Simulation summary

DFT (LDA) run on PtPdSe2S2 (P21), neutral missing platinum atom, 24-atom cell finished: calculated energy of the lowest unoccupied state relative to the highest occupied state = 0.000 eV
DFT-PBE run on Nb3AsP2 (C2) finished: calculated energy of the lowest unoccupied state relative to the highest occupied state = 0.000 eV
DFT-PBEsol run on ordered Ge0.75Si0.25 (P3m1), arsenic substitutional on germanium (site 4 of 6), 4.17% As finished: calculated energy of the lowest unoccupied state relative to the highest occupied state = 0.000 eV
HSE06@PBE run on wurtzite aluminium nitride (P63mc), carbon substitutional on nitrogen, 5.56% C (remark: doubtful) finished: calculated energy of the lowest unoccupied state relative to the highest occupied state = 1.344 eV
DFT (LDA) run on PbSnTe2 (R-3m), neutral Sn-on-Pb antisite, 28-atom cell finished: calculated energy of the lowest unoccupied state relative to the highest occupied state = 0.131 eV
DFT-PBEsol run on nickel monosulfide (NiS) (P42/mmc), neutral missing sulfur atom, 32-atom cell finished: calculated energy of the lowest unoccupied state relative to the highest occupied state = 0.000 eV
DFT (r2SCAN) run on SnCSi6 (P-42m) finished: calculated energy of the lowest unoccupied state relative to the highest occupied state = 0.000 eV
DFT-PBEsol run on In3GaAsSb3 (Pmm2), neutral antisite indium on the antimony sublattice (site 2 of 3), 32-atom cell finished: calculated energy of the lowest unoccupied state relative to the highest occupied state = 0.000 eV
hybrid DFT (HSE06) run on ordered Zr0.5Ti0.5S2 (P-3m1), neutral missing zirconium atom, 24-atom cell (remark: doubtful: the moment doesn't fit the electron count, so bands are partly filled on this k-mesh) finished: calculated energy of the lowest unoccupied state relative to the highest occupied state = 0.000 eV, total spin magnetic moment of the cell = 1 μB, largest atomic spin magnetic moment = 0.120 μB
DFT (LDA) run on Ga8P3As3Sb2 (Pm), neutral As-on-Ga antisite (site 2 of 8), 32-atom cell finished: calculated energy of the lowest unoccupied state relative to the highest occupied state = 0.000 eV
DFT-PBE run on ordered Ge0.1875Si0.8125 (Cm), phosphorus substitutional on silicon (site 6 of 13), 1 in 26 finished: calculated energy of the lowest unoccupied state relative to the highest occupied state = 0.000 eV, calculated largest spacing between adjacent energy levels near the Fermi level = 0.202 eV
vdW-DF run on ordered GaTe0.75Se0.25 (P3m1), neutral missing gallium atom (site 2 of 4), 32-atom cell finished: calculated energy of the lowest unoccupied state relative to the highest occupied state = 0.000 eV
PBEsol+U run on Cd2MnS3 (P3m1), indium substitutional on cadmium (site 2 of 2), 25% In (remark: not the ground state; doubtful: the moment doesn't fit the electron count, so bands are partly filled on this k-mesh) finished: calculated energy of the lowest unoccupied state relative to the highest occupied state = 0.000 eV
DFT (r2SCAN) run on szomolnokite (H2FeSO5) (C2/c), neutral Fe-on-S antisite, 36-atom cell (remark: not the ground state) finished: calculated energy of the lowest unoccupied state relative to the highest occupied state = 0.027 eV
DFT (r2SCAN) run on PbFI, bismuth substitutional on lead in a sheet, under +1.5% of biaxial strain in its plane, 1 in 8 finished: calculated energy of the lowest unoccupied state relative to the highest occupied state = 1.287 eV
DFT (LDA) run on In2Ga3AlSb6 (P3m1), neutral missing indium atom (site 2 of 2), 36-atom cell finished: calculated energy of the lowest unoccupied state relative to the highest occupied state = 0.000 eV
PBE+D4 run on laitakarite (Bi4Se3), neutral missing selenium atom (6-fold site), under +0.8% of biaxial strain in the (0001) plane, 28-atom cell finished: calculated energy of the lowest unoccupied state relative to the highest occupied state = 0.000 eV
HSEsol run on tungsten disulphide (WS2), neutral antisite sulfur on the tungsten sublattice in a sheet, 36-atom cell finished: calculated energy of the lowest unoccupied state relative to the highest occupied state = 0.869 eV
vdW-DF-cx run on ordered Ge0.875Sn0.125 (P3m1), neutral tin self-interstitial, 32-atom cell finished: calculated energy of the lowest unoccupied state relative to the highest occupied state = 0.000 eV
DFT (r2SCAN) run on Al5PSbAs3 (P1), neutral missing arsenic atom (site 1 of 3), 30-atom cell (remark: doubtful: the moment doesn't fit the electron count, so bands are partly filled on this k-mesh) finished: calculated energy of the lowest unoccupied state relative to the highest occupied state = 0.000 eV
DFT-PBE run on YScInN3 (Imm2), titanium substitutional on indium, under -1% of biaxial strain in the (100) plane, 1 in 5 finished: calculated energy of the lowest unoccupied state relative to the highest occupied state = 0.000 eV
DFT-PBEsol run on zinc-blende gallium(III) phosphide (F-43m), neutral missing phosphorus atom, 32-atom cell finished: calculated energy of the lowest unoccupied state relative to the highest occupied state = 0.000 eV
hybrid DFT (HSE06) run on nickel monoxide (NiO) (R-3m), iron substitutional on nickel, 1 in 14 finished: calculated energy of the lowest unoccupied state relative to the highest occupied state = 2.752 eV, total spin magnetic moment of the cell = 2 μB, largest atomic spin magnetic moment = 3.580 μB
DFT (LDA) run on MoSSe (P-3m1), neutral missing selenium atom, 24-atom cell finished: calculated energy of the lowest unoccupied state relative to the highest occupied state = 0.000 eV